DFT results

LAK run on Hf3Zr2C2N3 [Cm], -3% biaxial strain in the (100) plane finished: density of states within about 0.2 eV of the Fermi level = 0.219 states/eV per atom